Computed values

Hf2TiSiC4 (P3m1), at 8 GPa; PBE0; calculated smallest direct gap: 2.438 eV
NaIrTe2 (P-3m1); HISS; calculated smallest direct gap: 1.923 eV; hole mass (harmonic mean over directions): 0.567 m_e; shear modulus (Hill average): 31.39 GPa; Young's modulus (Hill average): 78.92 GPa; elastic constant C11: 141.6 GPa; elastic constant C12: 43.28 GPa
BaC2 (barium dicarbide) (C2/c), on the lattice of SrC2; hybrid DFT (HSE06); calculated smallest direct gap: 2.519 eV
Si (elemental silicon) (C2/m), +4.5% biaxial strain in the (001) plane, other dimensions held; B3LYP; calculated smallest direct gap: 1.448 eV; vs measured: unstrained Si (Fd-3m): smallest direct gap 3.4 eV (300 K)
Bi4As2Se3O (Cm); hybrid DFT (HSE06); calculated smallest direct gap: 0.785 eV
Ca3Al2As4 (C2/c), -1.2% biaxial strain in the (010) plane; DFT (LDA); calculated smallest direct gap: 0.952 eV
CsScTe2 (Ama2); B3PW91; calculated smallest direct gap: 2.792 eV
BiPTe2I2 (Pm); N12; calculated smallest direct gap: 0.746 eV
NaKO (R3m); TASK; calculated smallest direct gap: 4.231 eV
Cs4SeS5 (Cm); DD-RSH-CAM; calculated smallest direct gap: 3.418 eV
KTlS (P3m1), on the lattice of RbTlS; r2SCAN0; calculated smallest direct gap: 3.137 eV
PbCaF4 (P4/mmm); hybrid DFT (HSE06); calculated smallest direct gap: 6.121 eV
zinc-blende SiGe, +3% shear strain between [001] and [110]; hybrid DFT (HSE06); calculated smallest direct gap: 2.342 eV
Pt2P3N (P21); LAK; calculated smallest direct gap: 1.073 eV
chalcopyrite zinc silicon diarsenide, at 1.5 GPa; hybrid DFT (HSE06); calculated smallest direct gap: 1.761 eV; vs measured: ZnSiAs2 (I-42d) at ambient pressure: smallest direct gap 2.12 eV (300 K, reflectance spectra)
Sn2GeSSe5 (P3m1); r2SCAN50; calculated smallest direct gap: 3.087 eV